According to HSE06, orthorhombic HfZrVN3 (Imm2) has a net magnetic moment μ of 0.4 μ_B/atom.